CoSi (P213), V_Co–Br complex, Br with 7 Si and 6 Co neighbors by r2SCAN => energy quantum of the softest of the three localised bromine vibrations with the host held fixed 16 meV, Br vibrational energy ħω (middle of three modes, frozen host lattice) 16 meV, vibrational quantum hν of Br in a rigid host (stiffest of three modes) 27 meV
RhSi (Pnma), Br_{i} diffusion, kick-out ground state Br_Si, highest-energy saddle point along [010], nearest neighbours of Br: 2 Rh, 3 Si, Si host atoms displaced from lattice positions by r2SCAN => lower Br vibrational frequency ħω normal to the jump path in a rigid host lattice 24 meV, higher Br vibrational frequency ħω normal to the jump path in a rigid host lattice 32 meV
Pd (Fm-3m), Br trapped at a vacancy, Br next to 12 Pd by r2SCAN (remark: run without spin, though r2SCAN would give the crystal moments) => energy quantum of the softest of the three localised bromine vibrations with the host held fixed 7 meV, Br vibrational energy ħω (middle of three modes, frozen host lattice) 7 meV, vibrational quantum hν of Br in a rigid host (stiffest of three modes) 7 meV